Computed values

[HSE06-D3(BJ)//r2SCAN+rVV10] amorphous SiO2 with a surface Si-CH3 density of 4.1 nm⁻², etch step (*O)3Si(CH3) + HF(g) + NH3(g) → (*O)2SiF(CH3) + *OH + NH3(g) (HF breaking the Si-O back bond, with NH3 as the proton's relay), initial d(Si-O) = 1.62, 1.64, 1.67 Å and d(Si-C) = 1.85 Å at the reacting Si, 1.62 Å bond broken, cell area 1.45 nm² (remark: one patch of a glass that a learned potential made; one site of one small amorphous model): calculated pre-reaction bandgap of the thin slab with surface states = 6.96 eV, highest occupied level of the slab relative to the vacuum level before reaction = -7.94 eV, lowest unoccupied orbital energy of the initial slab on the absolute vacuum scale = -0.98 eV
[HSE06-D3(BJ)//r2SCAN+rVV10] Si(111) with a monolayer of H (one on each outermost Si atom), etch step (*Si)Si(OH)3 + H2O(g) → *SiH + Si(OH)4(g) (H2O breaking the last Si-Si back bond; once the site has reacted with 2 H2O), A_cell = 1.15 nm² (remark: its k-points omit Γ, so the gap may be too wide; may include the relief of strain in an etched pit): calculated thin-slab band gap including surface states after the reaction step and removal of any gaseous product = 1.93 eV, slab HOMO energy vs. vacuum after reaction, with any gas-phase product removed = -5.30 eV, lowest unoccupied energy level of the slab relative to vacuum after the reaction step and removal of any gaseous product = -3.38 eV
[HSE06-D3(BJ)//r2SCAN+rVV10] Si3N4 (amorphous, surface NH2: 4.3 nm⁻², surface NH: 4.3 nm⁻²), etch step (*N)2SiF2 + HF(g) + H2O(g) → (*N)SiF3 + *NH + H2O(g) (HF breaking the Si-N back bond, with H2O as the proton's relay; once the site has reacted with 1 HF), fourfold-coordinated Si, initially 1.59/1.61 Å from its F neighbors and 1.73/1.75 Å from its N neighbors, 1.73 Å bond dissociates, 1.16 nm² simulation cell (remark: its edge-sharing tetrahedra may be unusually reactive; one patch of a glass that a learned potential made; one site of one small amorphous model; the surface is metastable, as it has a lower form): calculated thin-slab band gap including surface states after the reaction step and removal of any gaseous product = 4.72 eV, slab HOMO energy vs. vacuum after reaction, with any gas-phase product removed = -5.57 eV, lowest unoccupied energy level of the slab relative to vacuum after the reaction step and removal of any gaseous product = -0.85 eV